DFT results

Q: What does PBE give for Hf2CSi (R-3m) (+1% isotropic strain within the (0001) plane)?
A: The V/N is 15.8 Å³/atom.